Computed values

F-doped silicon oxide (SiOF) with 7 at.% F (amorphous Si36F8O68 model), reaction Si-O + HBr → Si-Br + H-O of one molecule with one Si-O bond, one reaction site chosen for its low-lying saddle point, scissile bond 1.62 Å, target Si with a first shell of 1 F and 3 O, leaving O shared by 2 Si at an angle of 133°; rev-vdW-DF2 on r2SCAN+rVV10 geometries (remark: barely checked against measurements; the glass is a bond-switching model; probably about 0.2 eV too low, to judge by coupled cluster on molecules); relative TS energy ΔETS (w.r.t. the gas-phase reactant and guest-free glass): 0.88 eV; reaction barrier measured from the molecule's most stable state beside the bond: 1.22 eV
amorphous As2Se3, reaction Se-Se + H2O → Se-OH + H-Se of one molecule with one Se-Se bond, at one 2.46 Å bond picked for a low transition state, with the attacked Se bonded to 1 As and 1 Se, and the leaving Se to 1 As and 1 Se at an angle of 80° to the bond; rev-vdW-DF2 on r2SCAN+rVV10 geometries (remark: barely checked against measurements; a learned potential made the glass; probably about 0.2 eV too low, to judge by coupled cluster on molecules); relative TS energy ΔETS (w.r.t. the gas-phase reactant and guest-free glass): 1.08 eV; reaction barrier measured from the molecule's most stable state beside the bond: 1.33 eV
amorphous MgSiO3, reaction Mg-O + H2 → Mg-H + H-O of one molecule with one Mg-O bond, at one 2.02 Å bond picked for a low product, with the attacked Mg bonded to 5 O, and the leaving O to 1 Si and 2 Mg at angles of 91° and 137° to the bond; PBE0-D3(BJ) on r2SCAN+rVV10 geometries (remark: barely checked against measurements; a learned potential made the glass; other bonds change too; probably about 0.2 eV too low, to judge by coupled cluster on molecules; the search is unsure in glasses with a metal; counted from a lower form of the glass); relative TS energy ΔETS (w.r.t. the gas-phase reactant and guest-free glass): 2.18 eV
amorphous SiO2 with one OH group to six Si (modelled as Si36O75H6), reaction Si-O + HBr → Si-Br + H-O of one molecule with one Si-O bond, at one 1.61 Å bond picked for a low product, with the attacked Si bonded to 4 O, and the leaving O to 2 Si at an angle of 141° to the bond; PBE0-D3(BJ) on r2SCAN+rVV10 geometries (remark: barely checked against measurements; the glass is a bond-switching model; probably about 0.2 eV too low, to judge by coupled cluster on molecules); relative TS energy ΔETS (w.r.t. the gas-phase reactant and guest-free glass): 1.04 eV; reaction barrier measured from the molecule's most stable state beside the bond: 1.21 eV
Al3O3N (amorphous), reaction Al-O + HCl → Al-Cl + H-O of one molecule with one Al-O bond, a single 1.76 Å bond taken as typical, Al under attack has 2 Al–O and 2 Al–N bonds, leaving O bridges 3 Al with angles of 93° and 137° to the attacked bond; PBE0-D3(BJ) on r2SCAN+rVV10 geometries (remark: barely checked against measurements; a learned potential made the glass; other bonds change too; probably about 0.2 eV too low, to judge by coupled cluster on molecules; the search is unsure in glasses with a metal; the attacked bond doesn't fully break); relative TS energy ΔETS (w.r.t. the gas-phase reactant and guest-free glass): 3.39 eV; reaction barrier measured from the molecule's most stable state beside the bond: 0.10 eV
InN (0001) surface, 2×2, In adatoms, otherwise adsorbate-free, reaction GeH4(g) → GeH3* + H* (dissociative adsorption; GeH3 goes to the In rest atom and H to the In adatom) at an adatom and the nearest rest atom (bare In and bare In), 1.30 nm² surface cell; RPBE//r2SCAN+rVV10 (remark: r2SCAN+rVV10 missed its lab check on barriers; its electronic state is in doubt; the path was followed in a higher electronic state); transition state energy with respect to the isolated reactants: 0.82 eV; reverse activation barrier Ea(rev): 1.44 eV
amorphous GeSe2, reaction Se-Se + HCl → Se-Cl + H-Se of one molecule with one Se-Se bond, at one 2.35 Å bond picked as typical, with the attacked Se bonded to 1 Se and 1 Ge, and the leaving Se to 1 Se and 1 Ge at an angle of 99° to the bond; r2SCAN+rVV10 (remark: barely checked against measurements; a learned potential made the glass; other bonds change too; probably about 0.2 eV too low, to judge by coupled cluster on molecules); relative TS energy ΔETS (w.r.t. the gas-phase reactant and guest-free glass): 1.23 eV; reaction barrier measured from the molecule's most stable state beside the bond: 1.68 eV
organosilicate glass (SiCOH) with 25% of the bridging O atoms replaced by CH2 (Si32C16O48H32 supercell), reaction Si-C + HBr → Si-Br + H-C of one molecule with one Si-C bond, at one 1.87 Å Si–C linkage selected for a low-energy saddle point, target Si bonded to 2 O and 2 C, leaving C to 2 H and 2 Si, with Si–C–X angles of 108°, 108° and 120°; rev-vdW-DF2 on r2SCAN+rVV10 geometries (remark: barely checked against measurements; the glass is a bond-switching model; probably about 0.2 eV too low, to judge by coupled cluster on molecules); relative TS energy ΔETS (w.r.t. the gas-phase reactant and guest-free glass): 1.00 eV; reaction barrier measured from the molecule's most stable state beside the bond: 1.11 eV